Formula	Space group	Case	Method	Remark	Result
SiBrI₂ surface species on C54-TiSi₂(131) with Si and Ti in the outermost layer (axis lengths a < b < c)	-	-	RPBE//rev-vdW-DF2	the same calculation in rev-vdW-DF2 missed its lab check; some starts fell apart, so it may be short-lived	E_form using HBr, SiH₄, HI and H₂ gases as references -3.35 eV
H_i point defect near the interface of a-Al₂O₃ on a-InGa₃Zn₂O₈	-	3.0 Å from interface 2 in a-InGa₃Zn₂O₈, bonded to 1 O for q = +1 and to 1 Ga + 1 In for q = -1, E_F at the VBM of a-InGa₃Zn₂O₈, relative to H₂ molecules	DFT-HSE06	one site in one model; its depth differs with its charge; not checked against measurements	ΔH_f (q = +1) -3.19 eV
a-InGaZnO₄ cooled at a rate of 3 × 10¹² K/s	-	O atom (bonded to 2 In and 1 Zn; 2.73 Å from the defect) at an O vacancy holding one H (charge -1; as H on metal; the missing O was bonded to 2 In and 1 Ga; nearest metals Ga at 1.5 Å, In at 1.8 Å, In at 2.3 Å, Zn at 3.1 Å and Zn at 3.2 Å)	DFT-r2SCAN	not checked against measurements; a learned potential made the glass; it may ionize in a larger cell; metals trap two of the electrons, and in HSE06 such forms are almost never as stable as charge +1; without the cell's charged background, about 0.2 eV higher per unit of positive charge; with the core hole its sign may differ	ΔE_B(O 1s, initial state) with respect to the pristine-film O average -0.68 eV; defect-induced initial-state shift in the O 1s binding energy of the same atom -0.27 eV
bulk ZnCl₂ crystal	Pna21	etch reaction ZnCl2(s) + CH3OH(g) → ZnCl(OCH3)(g) + HCl(g)	r²SCAN+rVV10	-	ΔE_overall per atom removed 2.65 eV
cubic Ni	Fm-3m	cadmium impurity atom on the (111) facet, cadmium adatom in a threefold fcc hollow of the terrace, coverage of one atom per 7.3 Å of step, on unreconstructed vicinal (332) with terraces of width 11.3 Å and close-packed B steps exposing triangular microfacets	DFT-PBEsol	not checked against measurements; on a coarse k-mesh	relative energy (lowest-energy terrace adatom site set to zero) 0.00 eV
amorphous In-Ga oxide (In:Ga = 1:2)	-	O atom (bonded to 1 In and 2 Ga at 1.90 to 2.15 Å), defect-free, quenched sample 2	DFT-r2SCAN	such values missed their lab check; a learned potential made the glass	¹⁷O quadrupole coupling C_Q (eQV_zz/h) 3.23 MHz; η (EFG) 0.48
amorphous Si3N4 with 4.3 NH2 and 4.3 NH per nm²	-	reaction N-H* + MoO2(acac)2 → N-MoO2(acac)* + Hacac (MoO2(acac)2 = bis(acetylacetonato)dioxomolybdenum) at a full inhibitor layer of acetylacetone (enol) (bound by Hacac + NH2* → C5H7O2* + NH3; 3.4 per nm²), less one molecule per cell,, 1.16 nm² cell, gas at 10 Pa	transition-state theory on rev-vdW-DF2//r²SCAN+rVV10	not checked against measurements; crowded by its periodic images; its edge-sharing tetrahedra may be unusually reactive; one patch of a glass that a learned potential made; the slab has a lower form; with estimated vibrations	log10 of the net rate per site in s⁻¹ at 150 °C, ignoring competing reactions -17.2; log10 of the net rate per site in s⁻¹ at 250 °C, ignoring competing reactions -14.5; log10 of the net rate per site in s⁻¹ at 350 °C, ignoring competing reactions -12.6
gas-phase electron–OsO₂F₂ collision process yielding the OsO₂F⁺ fragment ion, a neutral F atom and 2 free electrons	-	-	B2GP-PLYP-D3(BJ)//ωB97X-D3(BJ)	not checked against measurements	thermodynamic threshold energy at 0 K 13.41 eV
zinc-blende SiGe	F-43m	point defect Bᵢ, atomically ordered alloy, global-minimum geometry for each charge state q	DD-r²SCAN	not checked against measurements	(1+/1-) thermodynamic transition level above the valence band edge 0.61 eV; pressure coefficient of the energy separation from the VBM up to the (+1/-1) level 9 meV/GPa; pressure derivative of the (+1/-1) level depth below the conduction-band minimum -26 meV/GPa
alpha-cristobalite SiO₂(101) with mixed OSiMe3/OH termination (2.4 and 2.4 groups/nm², respectively)	-	band of the rock of CH3 bonded to Si (mixed with the antisymmetric Si-C stretch of CH3 bonded to Si; motion of the slab's own bonds; the 3rd highest in wavenumber of 3 such; 12 modes per cell), simulation cell of 1.6 nm²	DFT-PBEsol	not checked against measurements; one of several forms of this termination; less sure, as it couples to atoms that were held; rough, from few k-points	in-plane IR intensity per cell (x + y) 940 km/mol
In-Ga-Zn oxide (amorphous, 1:1:4 metal atomic ratio)	-	Ga atom (bonded to 4 O; 3.69 Å from the defect) at an O vacancy holding one H (charge +1; as H on metal; the missing O was bonded to 1 In, 1 Ga and 2 Zn; nearest metals Ga at 1.9 Å, Zn at 2.0 Å, In at 2.5 Å, Zn at 2.6 Å and Zn at 3.3 Å)	HSE06 on r²SCAN geometries	such values missed their lab check; a learned potential made the glass	quadrupole interaction constant C_Q of the ⁷¹Ga nucleus 12.1 MHz
wurtzite ZnO	-	(Hᵢ + V(Zn)) complex, charge -1, Cs symmetry, local vibrational mode: the highest of 5 found about its light atoms, mainly a stretch of O-H	DFT-r2SCAN	further local modes may be missing	anharmonic fundamental frequency in the independent-mode approximation 3290 cm⁻¹; anharmonic first-overtone frequency 6379 cm⁻¹; anharmonic v = 0 → 1 transition wavenumber on deuteration (H → D) 2435 cm⁻¹; hydrogen-to-deuterium ratio of anharmonic vibrational wavenumbers 1.351; relative anharmonic correction to the harmonic frequency -5.5 %
P21/c HfO₂ with 3.12% of the cations replaced by Lu and 3.12% by Nb	-	unstressed, disorder represented by a single Hf₃₀LuNbO₆₄ quasirandom cell	DFT-PBEsol	not checked against measurements	one third of the trace of the optical dielectric tensor 5.01
the aqueous oxidation of the Si-Si bond of SiH2(OH)-SiH2CH3 (a cluster model of carbon-doped silicon) by HO2⁻	-	3 further explicit waters, etchant at 1 mol/L, multistep oxidation	ωB97M-V/C-PCM//B3LYP-D4	this method missed its lab check	Gibbs free energy of activation ΔG‡ at 25 °C for the greatest climb from the reactants or any previously reached minimum 33.1 kJ mol⁻¹; log10 of the pseudo-first-order Eyring rate constant per bond in s⁻¹ at 25 °C and 1 mol/L etchant 7.0
amorphous carbon hydrogenated to 36 at.% H (model composition C₉₆H₅₄)	-	one Kr atom, most stable site in a single supercell, center 2.38 Å from the nearest unperturbed host atom, shortest guest–host distance d(Kr–H) = 2.60 Å	rev-vdW-DF2 on r²SCAN+rVV10 geometries	not checked against measurements; the glass is a bond-switching model	insertion energy (from the gas phase, negative when bound) 0.19 eV
gas-phase reaction NbCp(CO)4 → Nb(CO)4 + Cp	-	-	a collision-limit estimate on CCSD(T)//PBE0-D3(BJ) with Lindemann falloff	not checked against measurements	log10(k_max / s⁻¹) at 300 °C in 100 Pa N₂, with k_max an upper bound on the rate constant -21.8
As-site-doped GaAs (F-43m) with 8.1×10²⁰ Te atoms per cm³ (3.7% of that sublattice)	-	periodic dopants in the neutral charge state, lattice vectors of the r2SCAN-relaxed undoped host, spin-orbit effects omitted	HSE06 on r²SCAN geometries	this method missed its lab check	calculated E_g(doped) − E_g(undoped), taken between host-like band edges 0.000 eV
the aqueous reaction Si(CH3)3(NHSi(OH)3) + H3PO4 → Si(CH3)3(NH2) + Si(OH)3(OP(O)(OH)2)	-	undissociated molecules at 1 mol/L in pure water, no explicit solvent	DLPNO-CCSD(T)/CBS//B3LYP-D4 plus ωB97M-V/SMD solvation	checked against only a few measurements	change in Gibbs energy on reaction at 25 °C -29.9 kJ mol⁻¹
a-HfO₂ with an OH site density of 6.7 sites/nm²	-	inhibitor layer of pentanenitrile (bound by BuCN + H* → C5H10N*), supercell area of 1.19 nm²	rev-vdW-DF2//r²SCAN+rVV10	r2SCAN+rVV10 missed its lab check on layers' densities and losses; one patch of a glass that a learned potential made; this layer may not form	coverage-dependent reaction energy per added molecule (0 to 0.8 molecules per nm²) -1.19 eV; coverage-dependent reaction energy per added molecule (0.8 to 1.7 molecules per nm²) -1.43 eV; coverage-dependent reaction energy per added molecule (1.7 to 2.5 molecules per nm²) -1.16 eV; coverage-dependent reaction energy per added molecule (2.5 to 3.3 molecules per nm²) -1.16 eV; coverage-dependent reaction energy per added molecule (3.3 to 4.2 molecules per nm²) -0.72 eV
isolated neutral Ta–Ir atom pair	-	lowest-energy state found, classical scattering from the repulsive branch, Ir incident on Ta at rest, as a function of laboratory energy	scalar-relativistic r²SCAN	not checked against measurements	nuclear stopping cross-section ε_n at an incident energy of 206 eV 520 eV Å²; nuclear stopping cross-section ε_n at an incident energy of 619 eV 1080 eV Å²; nuclear stopping cross-section ε_n at an incident energy of 2062 eV 2210 eV Å²; nuclear stopping cross-section ε_n at an incident energy of 6187 eV 3950 eV Å²
bare Cu(111) surface	-	reaction [C4H9S]* + MoO2Cl2 → Cl* + [C4H9S]MoO2Cl at a full inhibitor layer of butanethiol (bound by BuSH → C4H9S* + ½ H2; 6.1 per nm²), supercell area of 1.48 nm²	optB88-vdW//r²SCAN+rVV10	not checked against measurements; a lower path may exist; from a constrained structure, not a true saddle	transition-state energy relative to the separated reactants 1.68 eV; activation energy from the adsorbed state 2.33 eV
B-Ta₂O₅	-	point defect F(O), site 8f (2 × Ta, mean bond length 1.92 Å)	DFT-r2SCAN	-	no. of unpaired electrons for defect charge +1 0.0; no. of unpaired electrons for defect charge 0 1
diamond (C)	-	point defect As(C), charge 0, spin 1/2, about C3v symmetry, nucleus: C with 4 C at 1.53 to 1.55 Å, 4.38 Å from the atom with the most spin, mean of 3 alike	DFT-HSE06	the cell is far too small for this state	A_iso(¹³C) 36.5 MHz; axial component b of the carbon-13 hyperfine tensor (A∥ = a + 2b) 0.34 MHz; Voronoi atomic spin population ρ 0.008 electrons; spin-up minus spin-down s occupation in the atom's PAW sphere 0.004 electrons; spin-up minus spin-down p occupation in the atom's PAW sphere 0.001 electrons
the reaction CH3O* → HCHO* + H* on Al-terminated RuAl(100)	-	-	r²SCAN+rVV10//rev-vdW-DF2	the same calculation in rev-vdW-DF2 missed its lab check; a structure isn't fully relaxed	activation energy (E_a) relative to the adsorbed reactant state 1.57 eV
the gas-phase dissociative electron attachment e⁻ + SnMe3(iPr) → SnMe2(iPr)⁻ + CH3	-	-	r²SCAN-D4//ωB97X-D3(BJ)	not checked against measurements	thermodynamic threshold energy at 0 K 1.08 eV
bare W(110)	-	reaction HfCp(OMe)3 → Hf(C5H5)(OMe)2* + OMe* (HfCp(OMe)3 = (cyclopentadienyl)trimethoxohafnium) at a full inhibitor layer of acetic acid (bound by AcOH → C2H3O2* + ½ H2; 7.4 per nm²), 1.48 nm² cell	r²SCAN+rVV10	not checked against measurements; from a constrained structure, not a true saddle	transition-state energy relative to the separated reactants 6.57 eV; activation energy from the adsorbed state 7.15 eV; transition-state energy difference between the inhibited and uninhibited surfaces (inhibited − uninhibited, each at its best site) 9.87 eV
Pd-for-Ta substitution in amorphous Ta₃₆Si₁₄N₅₀	-	averaged over sites	DFT-r2SCAN	not checked against measurements; a learned potential made the glass; the glass settled further at some sites; only 1 site gave a value; sites were chosen for an easy hop of the host's atom	vacancy exchange barrier with a neighboring Ta vacancy 0.35 eV
gallium substituting for zinc at the 180-degree domain wall on (10-10) in wurtzite ZnO	-	inversion boundary IDB* with zigzag structure, defect with q = +1, periodic wall area 101 Å² per defect, wall moved without bending	HSE06 on r²SCAN+rVV10 geometries	not checked against measurements	domain-wall motion barrier without the defect, for the same wall area 1.474 eV
bare Ir(111)	-	C atom (bonded to 3 F and C; C-F 1.34 to 1.35 Å, C-C 1.52 Å) of intact adsorbed hexafluoroacetylacetone (enol), coverage 0.98 per nm²	r²SCAN ΔSCF on r²SCAN+rVV10 geometries	its lab check passed, but had no case like this	carbon 1s electron binding energy below the Fermi level after calibration against a single experimental peak 291.45 eV
WCl₅/Ge(100) adsorption system, bare p(2×2) substrate with buckled dimers	-	molecularly adsorbed at 0.78 per nm²	RPBE-D3//r²SCAN+rVV10	the same calculation in r2SCAN+rVV10 missed its lab check; the gap nearly closes, so it's sensitive to the cell and method	E_ad (negative values indicate attraction to the surface) -1.89 eV
clean Si(001) 2×1	-	reaction BH3(g) → BH2* + H* (dissociative adsorption) at facing atoms of two dimer rows (bare Si and bare Si), surface supercell of 2.36 nm²	HSE06-D3(BJ)//r²SCAN+rVV10	r2SCAN+rVV10 missed its lab check on barriers; the path was followed in a higher electronic state	activation barrier relative to the adsorbed state 0.71 eV; transition-state energy relative to the separated reactants -0.64 eV; ΔE‡_rev 1.70 eV
α-Al₂O₃	-	point defect N(O), defect charge +2, C1 point symmetry	HSE06 at r²SCAN's lattice	-	d(N–O) at the defect 1.436 Å